{"compound": "ordered BaAgAs0.5Sb0.5 (11-20)", "space_group": "No. 187", "system": "film 4.7 angstroms in thickness", "method": "DFT-HSE06", "E_vac − E_VBM [eV]": 3.82}
{"compound": "HfSn2Se6", "system": "free-standing 2D crystal", "method": "DFT-PBEsol", "E_vac − E_VBM [eV]": 6.05}
{"compound": "InGa4P2As3", "space_group": "I-4m2", "system": "(100) surface, 8.0 Å film", "method": "DFT-HSE06", "E_vac − E_VBM [eV]": 5.47}
{"compound": "ordered Sr0.5Ca0.5TiO3 (100)", "space_group": "No. 121", "system": "film 8.1 angstroms in thickness", "method": "BEEF-vdW", "E_vac − E_VBM [eV]": 6.41}
{"compound": "Nb3TeCl7", "space_group": "P-3m1", "system": "sheet, 2 layers", "method": "vdW-DF2", "E_vac − E_VBM [eV]": 5.57}
{"compound": "Rb2AgNbS4 (010)", "space_group": "No. 70", "system": "film 16.9 angstroms in thickness", "method": "DFT-r2SCAN", "E_vac − E_VBM [eV]": 5.04}
{"compound": "vacancy-ordered double perovskite Cs2HfBr6 (111)", "system": "film 6.2 angstroms in thickness", "method": "r²SCAN+rVV10+SOC", "E_vac − E_VBM [eV]": 6.48}
{"compound": "Rb2HOBr (010)", "space_group": "No. 11", "system": "film 11.0 angstroms in thickness", "method": "DFT-r2SCAN", "E_vac − E_VBM [eV]": 4.62}
{"compound": "Cd2HgO3 (10-10)", "space_group": "No. 166", "system": "film 5.9 angstroms in thickness", "method": "DFT (LDA)", "E_vac − E_VBM [eV]": 5.49}
{"compound": "ZrSnO4 (100)", "space_group": "No. 119", "system": "film 7.9 angstroms in thickness", "method": "r²SCAN+D3(BJ)-ATM", "E_vac − E_VBM [eV]": 7.20}
{"compound": "Pb2Ti3O8 (110)", "space_group": "No. 12", "system": "film 10.6 angstroms in thickness", "method": "r²SCAN+rVV10", "E_vac − E_VBM [eV]": 5.70}
{"compound": "K2SCl6", "space_group": "C2/m", "system": "(001) surface, 11.1 Å film", "method": "DFT-PBEsol", "E_vac − E_VBM [eV]": 6.35}
{"compound": "ordered Cd0.6Zn0.4S0.4Se0.6 (11-20)", "space_group": "No. 160", "system": "film 6.1 angstroms in thickness", "method": "HSEsol", "E_vac − E_VBM [eV]": 6.37}
{"compound": "HfSnSSe3", "system": "neutral sulfur on the tin site in a sheet, periodic cell with 24 atoms", "method": "DFT-r2SCAN", "remark": "doubtful", "E_vac − E_VBM [eV]": 6.32}
{"compound": "K3Cl2I (11-20)", "space_group": "No. 164", "system": "film 6.9 angstroms in thickness", "method": "N12-SX", "E_vac − E_VBM [eV]": 5.66}
{"compound": "Ba2HfS2Se2 (100)", "space_group": "No. 139", "system": "film 12.3 angstroms in thickness", "method": "DFT-PBEsol", "E_vac − E_VBM [eV]": 4.44}
{"compound": "CsCaMnCl6 (100)", "space_group": "No. 5", "system": "film 10.4 angstroms in thickness", "method": "DFT-r2SCAN", "E_vac − E_VBM [eV]": 6.98}
{"compound": "CdHgZn2Te4", "space_group": "Cm", "system": "(010) surface, 11.1 Å film", "method": "r²SCAN+D3(BJ)-ATM", "E_vac − E_VBM [eV]": 5.38}
{"compound": "Ga2Te5", "space_group": "No. 36", "system": "free-standing 2D crystal, 2-layer", "method": "PBEsol+D3", "remark": "doubtful", "E_vac − E_VBM [eV]": 4.74}
{"compound": "Na3Ba3AsSb2", "system": "film with its surfaces parallel to the (10-10) planes, thickness ≈ 7 Å, indices referred to the ordered cell", "method": "HSE12", "E_vac − E_VBM [eV]": 3.19}
{"compound": "wolframite-type FeVO4", "space_group": "P2/c", "system": "(001) surface, 4.8 Å film", "method": "DFT-HSE06", "remark": "not the ground state", "E_vac − E_VBM [eV]": 8.81}
{"compound": "AgBS2", "system": "(100) film, about 13 Å thick (on the ordered crystal's own axes), with Se for the outermost S", "method": "DFT-r2SCAN", "E_vac − E_VBM [eV]": 5.75}
{"compound": "MoTlOI4", "space_group": "No. 5", "system": "free-standing 2D crystal, 3-layer", "method": "HISS", "remark": "not the ground state", "E_vac − E_VBM [eV]": 6.40}
{"compound": "ordered Mg0.4Zn0.6S0.2Te0.8 (11-20)", "space_group": "No. 160", "system": "film 4.3 angstroms in thickness", "method": "DFT-r2SCAN", "E_vac − E_VBM [eV]": 5.80}